Computed values

M06-SX gives ordered Hf$_{0.25}$Zr$_{0.75}$O$_{2}$ in I$\bar{4}$2m an energy of mixing from HfO2 and ZrO2 in the P42/nmc structure of 0.580 meV/atom.